First-principles data

a perfect crystal of fcc Cu, pulled normal to (55-1) at 0 K with the lateral lattice held and no shear, in its smallest cell, which allows no slip, tension positive; RPBE; normal stress at 18% strain: 15.5 GPa; normal stress at 21% strain: 16.1 GPa; normal stress at 24% strain: 16.5 GPa; normal stress at 27% strain: 16.6 GPa; normal stress at 30% strain: 16.6 GPa; normal stress at 30.75% strain: 16.6 GPa